Simulation summary

With DFT (PBEsol), we obtain for W at the (10-11)[1-210] symmetric tilt grain boundary of hcp Ru (1 solute atom per 0.66 nm²) (remark: the same calculation in r2SCAN missed its lab check) a solute segregation energy to the lowest-energy site from a substitutional site in bulk Ru (negative if bound) of -0.24 eV.
With r2SCAN meta-GGA, we obtain for W at the coincidence interface of Ru(0001) with β-Si<sub>3</sub>N<sub>4</sub>(0001) (most compressed Ru site, solute density 1/1.58 nm⁻², coincidence cell 25:3, twist 30°, ε(Si<sub>3</sub>N<sub>4</sub>) = 2.6%, 2.6%) (remark: not checked against measurements; an idealized interface, with no sites tried inside the Si3N4) a ΔE<sub>seg</sub> (bulk Ru substitutional reference, negative = exothermic segregation) of -0.28 eV.
With r2SCAN meta-GGA, we obtain for Cu at the coincidence interface of Ru(0001) with Si-terminated 3C-SiC(111) (substituting for Ru 1.2 Å from the interface plane, one solute atom per 0.76 nm², matched at 4:3 surface cells, rotated by 30°, SiC strained by 1.4% and 1.4%) (remark: not checked against measurements; an idealized interface, with no sites tried inside the SiC) a ΔE<sub>seg</sub> (bulk Ru substitutional reference, negative = exothermic segregation) of -0.73 eV.
Calculations on P at the coincidence interface of Ru(0001) with N-terminated TiN(111) (one solute atom per 1.01 nm², matched at 16:13 surface cells, rotated by 13.9°, TiN strained by 0.3% and 0.3%) with DFT (PBEsol) (remark: not checked against measurements; an idealized interface, with no sites tried inside the TiN) yield a solute segregation energy to the lowest-energy site from a substitutional site in bulk Ru (negative if bound) of -0.49 eV.